Within transition-state theory on r2SCAN+rVV10, the reaction Ta(NtBu)(NMe2)3 → Ta(NtBu)(NMe2)2* + NMe2* (Ta(NtBu)(NMe2)3 = (tert-butylimido)tris(dimethylamido)tantalum) at a full inhibitor layer of butanethiol (bound by BuSH → C4H9S* + ½ H2; 5.7 per nm²), less one molecule per cell, on bare Ru(0001) (1.57 nm² cell, gas at 10 Pa) (remark: not checked against measurements; a structure isn't fully relaxed; from a constrained structure, not a true saddle; the final products' energy is unknown; with estimated vibrations) is found to have a log10 of net reaction events per site per second at 150 °C, disregarding competing reactions of -64.1, a log10 of net reaction events per site per second at 250 °C, disregarding competing reactions of -53.2 and a log10 of net reaction events per site per second at 350 °C, disregarding competing reactions of -45.7.

WOCl4 adsorbed on a full inhibitor layer of butanethiol (bound by BuSH → C4H9S* + ½ H2; 6.1 per nm²) on W(110) (clean surface) (A = 1.48 nm², P = 10 Pa) was studied in transition-state theory on optB88-vdW//r2SCAN+rVV10 (remark: not checked against measurements; the adsorbed precursor is ionized, so this holds only at about one per cell; with estimated vibrations), where its log10 of the equilibrium fractional coverage by the intact molecule at 400 °C, ignoring reactions equals -2.9.